Computed values

formula & space group & case & functional & result \\
\hline
monoclinic CoAlO3 & C2/m, monoclinic & - & r2SCAN+U & bulk modulus 206 GPa \\
Pt2CrTiO6 & Cmmm & - & r2SCAN+U & density 8.64 g/cm³; energy above competing phases 214 meV/atom; states at Fermi level 0.35 per eV per atom \\
rhombohedral BaBiMgOsO6 & R3, rhombohedral & (11-20) surface & r2SCAN & surface energy 1.1 J/m2 \\
tetragonal DyFeC & P42/mmc, tetragonal & - & r2SCAN & lead of the best altermagnetic order over the best other -154.8 meV per magnetic atom \\
SnSiO4 & P21 & - & r2SCAN+rVV10 & density 4.87 g/cm³; energy above competing phases 61 meV/atom; cohesive energy 5.72 eV/atom \\
trigonal ordered In0.5Al0.5Te & P3m1, trigonal & - & optB86b-vdW & volume 34 Å³/atom \\
Mn2VTe5 & P-6m2 & - & r2SCAN+rVV10 & density 6.32 g/cm³; energy above competing phases 112 meV/atom; cohesive energy 3.44 eV/atom; states at Fermi level 0.44 per eV per atom \\
Zr5GaBi & P-6 & - & r2SCAN & volume 22 Å³/atom \\